Q: What does PBE0-D3(BJ)//ωB97X-D3(BJ) give for gas-phase abstraction from GeH4 by atomic oxygen to form GeH3 and OH (remark: the same calculation in ωB97M-V missed its lab check on activation energies)?
A: The TS enthalpy relative to isolated reactants (triplet surface, T = 298 K) is -13.2 kJ mol⁻¹.

Q: What does PBE0-D3(BJ)//ωB97X-D3(BJ) give for the gas-phase reaction Mo(MeCp)(CO)2(NO) + SiH(OSiH3)3 → MoH(CO)2(NO) + Si(OSiH3)3(cyclo[C(CH3)CHCHCHCH]) (second reactant: a molecular model of a hydride; surface modeled: silica) (remark: not checked against measurements; the saddle lies below the separated products)?
A: The activation enthalpy at 298 K relative to the separated reactants on the singlet surface is 208.8 kJ mol⁻¹.

Q: What does ωB97M-V//ωB97X-D3(BJ) give for the gas-phase proton-transfer reaction SiH(CH3)3 + H2 → SiH2(CH3)2 + CH4 (remark: this method missed its lab check on activation energies)?
A: The activation enthalpy at 298 K relative to the separated reactants on the singlet surface is 295.1 kJ mol⁻¹.

Task: estimate the PBE0-D3(BJ)//ωB97X-D3(BJ) result for the vapor-phase oxidative addition (OA) step Pt(CH2CHCH2)2 + CH3CH2I → Pt(CH2CHCH2)2(C2H5)I (remark: the same calculation in ωB97M-V missed its lab check on activation energies; backside and radical paths weren't searched).
Answer: activation enthalpy at 298 K relative to the separated reactants on the singlet surface 120.5 kJ mol⁻¹

Q: What does PW6B95-D3(BJ)//ωB97X-D3(BJ) give for the gas-phase ligand exchange SiH(N(CH3)2)3 + SiH2Cl2 → SiCl(N(CH3)2)3 + SiH3Cl (remark: not checked against measurements; part of the path wasn't followed, so the barrier may be higher)?
A: The activation enthalpy at 298 K relative to the separated reactants on the singlet surface is 106.5 kJ mol⁻¹.

Task: estimate the PBE0-D3(BJ)//ωB97X-D3(BJ) result for the gas-phase proton-transfer reaction WO(NH2)3Cl + NH3 → WO(NH2)4 + HCl (remark: the same calculation in ωB97M-V missed its lab check on activation energies; the saddle lies below the separated products).
Answer: activation enthalpy at 298 K relative to the separated reactants on the singlet surface 52.1 kJ mol⁻¹

Q: What does PW6B95-D3(BJ)//ωB97X-D3(BJ) give for the gas-phase protolysis W((CH3)3CN)2(N(CH3)2)2 + N2H4 → W((CH3)3CN)2(N(CH3)2)(NH2NH) + HN(CH3)2 (remark: the same calculation in ωB97M-V missed its lab check on activation energies)?
A: The activation enthalpy at 298 K relative to the separated reactants on the singlet surface is 36.9 kJ mol⁻¹.

Q: What does PW6B95-D3(BJ)//ωB97X-D3(BJ) give for the gas-phase insertion MoCp2Cl2 + SiH2 → Mo(SiH2Cl)Cp2Cl (remark: the same calculation in ωB97M-V missed its lab check on activation energies; spin-contaminated)?
A: The activation enthalpy at 298 K relative to the separated reactants on the singlet surface is -51.4 kJ mol⁻¹.

Q: What does r2SCAN-D4//ωB97X-D3(BJ) give for the metathesis reaction RuH2(O)F2 + SiH4 → RuH3(O)F + SiH3F in the gas phase (remark: not checked against measurements; a species has a lower, rearranged form)?
A: The activation enthalpy at 298 K relative to the separated reactants on the singlet surface is 16.9 kJ mol⁻¹.